rev-vdW-DF2 predicts that CH₂CHNCCH₂ on Co/Si-terminated CoSi₂(110) (remark: the surface itself rearranges) has an adsorption zero-point energy difference, adsorbed minus free state of 0.1 eV, a net QTAIM charge on the adsorbate of -2.37 e, a Δφ on adsorption at 1.21 nm² per adsorbate of -0.54 eV and a highest adsorbate normal-mode frequency (harmonic approximation) of 3033 cm-1. rev-vdW-DF2 gives CH₃F/Ni₂Al₃(101̄1) (Al-terminated) an adsorption zero-point energy difference, adsorbed minus free state of 0.03 eV, a net QTAIM charge on the adsorbate of -0.11 e, a Δφ on adsorption at 1.21 nm² per adsorbate of -0.65 eV and a highest adsorbate normal-mode frequency (harmonic approximation) of 3086 cm-1. rev-vdW-DF2 gives Al(CH3O)I2 adsorbed on Al-terminated D023-ZrAl3(110) an adsorption zero-point energy difference, adsorbed minus free state of 0.02 eV, a net QTAIM charge on the adsorbate of -1.18 e, a Δφ on adsorption at 1.47 nm² per adsorbate of 0.05 eV and a highest adsorbate normal-mode frequency (harmonic approximation) of 3013 cm-1. rev-vdW-DF2 predicts that SiCl₃F on the Ni/Si-terminated NiSi(010) surface (b < a < c setting) has an adsorption zero-point energy difference, adsorbed minus free state of 0.02 eV, a net QTAIM charge on the adsorbate of -0.05 e, a Δφ on adsorption at 1.16 nm² per adsorbate of -0.02 eV and a highest adsorbate normal-mode frequency (harmonic approximation) of 899 cm-1. rev-vdW-DF2 predicts that C2H4 adsorbed on Ir(100) has an adsorption zero-point energy difference, adsorbed minus free state of 0.05 eV, a net QTAIM charge on the adsorbate of -0.08 e, a Δφ on adsorption at 1.19 nm² per adsorbate of -0.40 eV and a highest adsorbate normal-mode frequency (harmonic approximation) of 3031 cm-1. rev-vdW-DF2 predicts that HCl adsorbed on Al/Cu-terminated η2-CuAl(001) (axes b < c < a) has an adsorption zero-point energy difference, adsorbed minus free state of 0 eV, a net QTAIM charge on the adsorbate of -0.17 e, a Δφ on adsorption at 1.23 nm² per adsorbate of 0.00 eV and a highest adsorbate normal-mode frequency (harmonic approximation) of 1973 cm-1. rev-vdW-DF2 predicts that CH₃I on Pt(111) has an adsorption zero-point energy difference, adsorbed minus free state of 0.02 eV, a net QTAIM charge on the adsorbate of 0.35 e, a Δφ on adsorption at 1.29 nm² per adsorbate of -0.94 eV and a highest adsorbate normal-mode frequency (harmonic approximation) of 3098 cm-1. rev-vdW-DF2 predicts that CH₂CCHNH₂ on the Al/Cu-terminated (101) facet of the θ phase of CuAl₂ has an adsorption zero-point energy difference, adsorbed minus free state of 0.07 eV, a net QTAIM charge on the adsorbate of -1.49 e, a Δφ on adsorption at 1.41 nm² per adsorbate of -0.68 eV and a highest adsorbate normal-mode frequency (harmonic approximation) of 3389 cm-1. rev-vdW-DF2 gives AlH2(acac) adsorbed on Al/Ru-terminated RuAl(110) (acac: acetylacetonate) an adsorption zero-point energy difference, adsorbed minus free state of 0.01 eV, a net QTAIM charge on the adsorbate of 0.56 e, a Δφ on adsorption at 1.01 nm² per adsorbate of -1.41 eV and a highest adsorbate normal-mode frequency (harmonic approximation) of 3120 cm-1. rev-vdW-DF2 gives AlH₂(CH₂CHCH₂)/NiAl(100) (Al-terminated) (remark: some starts fell apart, so it may be short-lived) an adsorption zero-point energy difference, adsorbed minus free state of 0.01 eV, a Δφ on adsorption at 1.0 nm² per adsorbate of -0.04 eV and a highest adsorbate normal-mode frequency (harmonic approximation) of 3026 cm-1.